DFT results

| crystal | space group | theory | absorption of a small sphere in water (400 to 700 nm) [μm²/μm³] | absorption of a small sphere in water (700 to 1350 nm) [μm²/μm³] |
|---|---|---|---|---|
| intermetallic PdAg7 | Fm-3m | r2SCAN | 36 | 1.7 |
| intermetallic Zr2Pt2Ag | P4/mbm | r2SCAN | 15 | 6.7 |
| Pt8Ge (platinum germanide) | I4/mmm | r2SCAN | 12 | 3.3 |
| ZrNbSi (zirconium niobium silicide) | Pnma | r2SCAN | 13 | 4.6 |
| Ba2AuAl4Si3 (barium gold aluminum silicide) | P-4m2 | r2SCAN | 14 | 4.6 |
| LaAgAs (lanthanum silver arsenide) | P63/mmc | r2SCAN | 13 | 5.5 |
| CaHfRh2 | P4/mmm | r2SCAN | 24 | 6.7 |
| Ti3PdN (titanium palladium nitride) | I4/mcm | r2SCAN | 14 | 4.6 |
| MnAu3Zn4 | I4/mmm | r2SCAN | 14 | 4.8 |
| ErRh3B2 (erbium rhodium boride) | P6/mmm | r2SCAN | 18 | 3.7 |
| ScPd8Cu2 | C2/m | r2SCAN | 15 | 3.9 |
| La2Pd2Se | R-3m | r²SCAN+rVV10 | 13 | 5.2 |
| intermetallic Ti5Cu | P-62m | r2SCAN | 14 | 3.7 |
| Cu4Zn3Al2 | P-3m1 | r2SCAN | 9.6 | 6.1 |
| TbRh2Ge2 | I4/mmm | r2SCAN | 19 | 5.4 |
| intermetallic La2Rh4Bi3 | Cmce | r2SCAN | 14 | 5.2 |
| intermetallic WPdAu | P4/nmm | r2SCAN | 13 | 3.8 |
| intermetallic BaCo2Ga6Al3 | P6/mmm | r2SCAN | 9.5 | 2.2 |
| NbO-type tungsten mononitride | - | r2SCAN | 8.3 | 7.2 |
| IrPd2Al4 | Cmmm | r2SCAN | 25 | 7.0 |
| ZnGaSn2 | R3m | r2SCAN | 8.6 | 2.0 |
| Sc4HfAs5 (scandium hafnium arsenide) | Immm | r2SCAN | 12 | 6.9 |
| intermetallic LaZn4Ga2 | Cmmm | r2SCAN | 10 | 4.5 |
| intermetallic Sc4Ru3Ir | I4/mmm | r2SCAN | 15 | 10 |